RhCo2Ni2Al5 in P4/mmm by MACE-MPA-0 (machine-learned potential) -> c44 121.0 GPa, Hill-averaged Poisson ratio 0.282, polycrystalline longitudinal elastic wave velocity vl 6.911 km s⁻¹, aggregate shear-wave velocity VS 3.811 km s⁻¹, θD from the mean sound velocity 549.8 K
tetragonal Sc₅RuAu₄ in No. 123 by PET-OMat-S (machine-learned potential) -> c44 48.27 GPa, Hill-averaged Poisson ratio 0.341, polycrystalline longitudinal elastic wave velocity vl 4.083 km s⁻¹, aggregate shear-wave velocity VS 2.006 km s⁻¹, θD from the mean sound velocity 251.2 K
cubic RbKZnTe in No. 216, in the RbKHgTe lattice by r2SCAN meta-GGA -> c44 10.50 GPa, Hill-averaged Poisson ratio 0.252, polycrystalline longitudinal elastic wave velocity vl 2.699 km s⁻¹, aggregate shear-wave velocity VS 1.553 km s⁻¹, θD from the mean sound velocity 152.8 K
rhombohedral Mg₂ScVO₆ in No. 146 by SevenNet-l3i5 (machine-learned potential) -> c44 54.85 GPa, Hill-averaged Poisson ratio 0.301, polycrystalline longitudinal elastic wave velocity vl 7.653 km s⁻¹, aggregate shear-wave velocity VS 4.080 km s⁻¹, θD from the mean sound velocity 613.7 K
rhombohedral Hg₃Zn₂S₅ in No. 160 by Stillinger-Weber (force field) -> c44 23.13 GPa, Hill-averaged Poisson ratio 0.350, polycrystalline longitudinal elastic wave velocity vl 4.297 km s⁻¹, aggregate shear-wave velocity VS 2.062 km s⁻¹, θD from the mean sound velocity 243.3 K
tetragonal Fe₇TlN₂ in No. 123 by PET-OMat-S (machine-learned potential) -> c44 36.05 GPa, Hill-averaged Poisson ratio 0.343, polycrystalline longitudinal elastic wave velocity vl 4.839 km s⁻¹, aggregate shear-wave velocity VS 2.365 km s⁻¹, θD from the mean sound velocity 350.6 K
hexagonal ScSH in No. 187 by PET-OMAD-S (machine-learned potential) -> c44 87.83 GPa, Hill-averaged Poisson ratio 0.150, polycrystalline longitudinal elastic wave velocity vl 7.695 km s⁻¹, aggregate shear-wave velocity VS 4.938 km s⁻¹, θD from the mean sound velocity 705.0 K
tetragonal Cd₃BN₃ in No. 123 by SevenNet-l3i5 (machine-learned potential) -> c44 16.75 GPa, Hill-averaged Poisson ratio 0.377, polycrystalline longitudinal elastic wave velocity vl 4.342 km s⁻¹, aggregate shear-wave velocity VS 1.932 km s⁻¹, θD from the mean sound velocity 268.9 K